{"compound": "bare Si0.5Ge0.5(100)-p(2×2) with asymmetric dimers", "system": "one impact of a neutral 25 eV Ar atom, normal impact, in-plane distance from the aim point 0.68 Å for Ge (depth 4.4 Å) and 1.25 Å for Si (depth 5.8 Å), sample at 0 K, depths referenced to the topmost host atom, negative outward", "method": "r2SCAN molecular dynamics", "remark": "the slab is thin for this impact; one trajectory, not a mean", "depth of the projectile (at 1.2 fs) [Å]": -2.12, "depth of the projectile (at 7.1 fs) [Å]": -1.47, "depth of the projectile (at 13 fs) [Å]": -0.82, "depth of the projectile (at 19 fs) [Å]": -0.17, "depth of the projectile (at 25.1 fs) [Å]": 0.48, "depth of the projectile (at 31.5 fs) [Å]": 1.12}
{"compound": "gaseous CrS3⁺", "system": "doublet, rearranged, cation of: chromium trisulfide", "method": "ωB97X-D3(BJ)", "harmonic wavenumber (mode 1 of 6 in ascending order) [cm-1]": 60, "harmonic wavenumber (mode 2 of 6 in ascending order) [cm-1]": 106, "harmonic wavenumber (mode 3 of 6 in ascending order) [cm-1]": 295, "harmonic wavenumber (mode 4 of 6 in ascending order) [cm-1]": 337, "harmonic wavenumber (mode 5 of 6 in ascending order) [cm-1]": 422, "harmonic wavenumber (mode 6 of 6 in ascending order) [cm-1]": 677}